## α-cristobalite SiO2(101) with 4.9 single Si-OH groups per nm², reaction O-H* + HfCp(NMe2)3 → O-Hf(NMe2)3* + CpH (first ligand exchange), 1.63 nm² cell
rev-vdW-DF2//r2SCAN+rVV10 results
remark: r2SCAN+rVV10 missed its lab check on barriers; a higher saddle may lie on the way
activation energy from the adsorbed state: 0.81 eV
apparent activation energy (TS relative to the separated reactants): -0.13 eV

## (111)-oriented silicon in which every top surface atom carries one H atom, etch step (*Si)GeCl3 → *SiCl + GeCl2(g) (GeCl2 leaving), 1.15 nm² cell
RPBE//r2SCAN+rVV10 results
remark: r2SCAN+rVV10 missed its lab check on barriers
reaction barrier: 1.03 eV
activation energy of the reverse reaction starting from the adsorbed products: 1.06 eV